## organosilicate glass (SiCOH) with one methyl group to three Si (modelled as Si30C10O55H30), one Kr atom, at one cell's bottleneck, centred 1.23 Å from the nearest atom of the undisturbed glass, closest contact Kr to H 2.73 Å
PBE0-D3(BJ) on r²SCAN+rVV10 geometries results
remark: not checked against measurements; the glass is a bond-switching model
overall permeation barrier along the optimal minimum-energy path (MEP) through the glass, referenced to the isolated gas species: 0.79 eV
diffusion activation energy ED (maximum along the most favourable pathway through the glass, measured from the most stable site): 1.08 eV